[DFT-LDA] CdSnO2 in P4/nmm, at 2 GPa: electron effective mass m* = 0.62 m_0
[DFT (PBEsol)] orthorhombic ordered In0.75Al0.25P0.75As0.25 in Aem2, [010] axis strained uniaxially by -1%: electron effective mass m* = 0.07 m_0
[SevenNet-0 (machine-learned potential)] beta-HfMo2O8, (001)-plane biaxial strain: +2%: mean atomic volume = 14 Å³/atom
[PET-MAD-S 1.6 (machine-learned potential)] RbLiTa2O6 in R32, at 20 GPa: mean atomic volume = 11 Å³/atom